Calculated properties

compound & functional & shortest distance across [Å] & interface dipole [eV] \\
\hline
Nb$_{3}$Au(100)/Ba$_{4}$As$_{2}$O(001) interface & r2SCAN+rVV10 & 2.86 & 2.38 \\
YbIn(110)/ZnGa$_{2}$Se$_{4}$(100) interface & r2SCAN+rVV10 & 2.78 & -1.47 \\
Ir(110)/KrF$_{2}$(101) interface & r2SCAN+rVV10 & 1.91 & -1.35 \\
TaTe$_{4}$(110)/GaBO$_{3}$(10$\bar{1}$4) interface & r2SCAN+rVV10 & 3.03 & -0.80 \\